formula & functional & remark & log10 of the compensating charge density in cm⁻³ \\
\hline
Nb-doped MoSe$_2$ (10^20.7 cm⁻³) grown at 800 °C with an anion share of 0.7 & VASP (PBEsol) & an upper limit & 12 \\